Sr2Ga2S5 (#61), (100) facet, half a plane of Sr2S2 termination above Ga, S, S, Ga, S, Sr2S2, S, Ga, S, S, Ga, Sr2S2 and Ga, from the bulk band edges
functional: HSE06 hybrid DFT
ionization potential: 5.27 eV

Cs3NiF7 (P4/mbm), (100) surface, ending in Cs over F, from the bulk band edges
functional: HSE06 hybrid DFT
ionization potential: 7.07 eV

weberite-type Ag2MgInF7, (011) facet, half a plane of F termination above F and F, from the bulk band edges
functional: HSE06 hybrid DFT
ionization potential: 7.91 eV

CaAl2As2O7 (#155), (0001) facet, half a plane of Ca termination above 3 O, from the bulk band edges
functional: r2SCAN meta-GGA
ionization potential: 5.52 eV

K3Ho(PO4)2 (#11), (10-1) facet, 3 O termination above K, from the bulk band edges
functional: r2SCAN meta-GGA
remark: 4f levels left out
ionization potential: 5.65 eV

InGeSe3 (#162), (0001) facet, 3 Se termination above Ge, from the bulk band edges
functional: r²SCAN+rVV10
ionization potential: 6.01 eV

SBN50 (BaSrNb4O12) (#123), (001) facet, half a plane of SrO2 termination above Nb2O4, from the bulk band edges
functional: r2SCAN meta-GGA
ionization potential: 5.93 eV

BaSrCu2O4 (#38), (100) facet, SrCuO2 termination above BaCuO2, from the bulk band edges
functional: HSE06 hybrid DFT
ionization potential: 4.73 eV